Calculated properties

formula	functional	remark	result
Au(100) [Fm-3m]/InGaP<sub>2</sub>(100) [P-4m2] [zincblende (110)], fit 3	r2SCAN+rVV10 with HSE06 band edges	this method failed a lab check: a barrier's change between two metals on one substrate	Schottky barrier to the conduction band 1.03 eV; Schottky barrier to the valence band 0.750 eV
SnS<sub>2</sub>/GeH bilayer	r2SCAN+rVV10 with HSE06 band edges	unreliable, as it has next to no gap	electron barrier from GeH into SnS<sub>2</sub> -1.78 eV
film of InGaO<sub>3</sub>(11-20) [P6<sub>3</sub>/mmc] on BaSnO<sub>3</sub>(110) [Pm-3m], fit 2	r2SCAN+rVV10	-	interface separation energy 1.82 J/m²; d<sub>min</sub> (film–substrate) 1.88 Å; interface dipole -0.473 eV
Ge0.375Si0.625/Ge0.5Si0.5 heterostructure, coherently strained to (001)-oriented Ge0.5Si0.5	HSE06 with spin–orbit coupling	-	electron barrier from Ge0.375Si0.625 into Ge0.5Si0.5 0.126 eV; hole barrier from Ge0.375Si0.625 into Ge0.5Si0.5 -0.0778 eV; theoretical band gap E<sub>g</sub> of Ge0.375Si0.625 0.920 eV; theoretical band gap E<sub>g</sub> of Ge0.5Si0.5 0.968 eV